[LAK on r2SCAN geometries] amorphous mixed oxide of indium, gallium and zinc in the atomic proportions 1:3:6, O atom (bonded to 4 Zn at 1.92 to 2.01 Å), quenched, defect-free, sample ID 5 (remark: such values missed their lab check; a learned potential made the glass): ¹⁷O quadrupolar coupling constant C_Q = 1.12 MHz
[LAK on r2SCAN geometries] amorphous In-Ga-Zn oxide (In:Ga:Zn = 1:2:1), O atom (bonded to 1 In and 3 Ga; 2.67 Å from the defect) at an O vacancy (charge 0; the missing O was bonded to 1 In and 3 Ga; nearest metals Ga at 1.4 Å, In at 2.0 Å, Ga at 2.3 Å, Ga at 2.6 Å and Ga at 3.5 Å) (remark: such values missed their lab check; a learned potential made the glass; the sign means little, as η is near 1): ¹⁷O quadrupolar coupling constant C_Q = -3.04 MHz